Computed values

Formula	Symmetry	Theory	Bulk modulus [GPa]
tetragonal magnesium silver bismuth antimonide (Mg4Ag4Bi3Sb)	I4mm	DFT (PBEsol)	56
Ga4Al2As3P3	P3m1	DFT (PBEsol)	78